Calculated properties

According to optB88-vdW//r2SCAN+rVV10, the reaction [C4H9S]* + Ru(tmm)(CO)3 → [C4H9S]Ru(tmm)(CO)2* + CO (Ru(tmm)(CO)3 = tricarbonyl(trimethylenemethane)ruthenium) at a full inhibitor layer of butanethiol (bound by BuSH + NH2* → C4H9S* + NH3; 3.4 per nm²), less one molecule per cell, on NH2/H-terminated Si(100)-(2×1) (one of each per dimer, all NH2 on the same side of the dimer row) (A = 1.18 nm² per cell) (remark: not checked against measurements; an unconfirmed saddle) has a transition-state energy (relative to the separated reactants) of 0.95 eV and an activation barrier (from the adsorbed state) of 1.77 eV.
According to r2SCAN+rVV10, the reaction Mo(PhEt)(PhEt·H)* + H2 → MoH(PhEt)(PhEt·H)* + H* (with that H on an atom that held the fragment) on methylated amorphous SiO2 (a model of SiOCH), with 2.8 Si-CH3 and 1.4 OH per nm², carrying the product of O-H* + Mo(PhEt)2 → O-Mo(PhEt)(PhEt·H)* (A = 1.45 nm² per cell) (remark: a product has no bond to the surface, and might desorb; one patch of a glass that a learned potential made; other bonds change too; the precursor's own reaction is doubtful; the slab may have a lower form) has a length of the new H-O bond in the product of 0.98 Å and a length of the new Mo-H bond in the product of 1.73 Å.
At the optB88-vdW//r2SCAN+rVV10 level, the reaction Ru(CO)3(tmm·H)* + H2 → RuH(CO)3* + tmm·H2 on disordered RuO2 layer on Ru(0001), with 3.8 OH per nm² (a model of ruthenium's native oxide), carrying the product of O-H* + Ru(tmm)(CO)3 → O-Ru(CO)3(tmm·H)* (A = 1.57 nm² per cell) (remark: not checked against measurements; a higher saddle may lie on the way; its electronic state is in doubt; one patch of a glass that a learned potential made) shows a transition-state energy (relative to the separated reactants) of 1.10 eV.
According to r2SCAN+rVV10, the reaction Ir(acac)3 → C15H20IrO6* + H* (by C-H scission; Ir(acac)3 = tris(acetylacetonato)iridium) on bare (0001) face of ruthenium (A = 1.57 nm² per cell) has a Bader charge of the reacting Ru atom at the transition state of 0.06 e, a Bader charge of the reacting C atom at the transition state of -0.09 e and a Bader charge of the reacting H atom at the transition state of -0.03 e.